monoclinic S2 Se2 V5 [#12], biaxially strained by +2.4% in the (001) plane / DFT-PBEsol / atomic volume 14.8 A^3/atom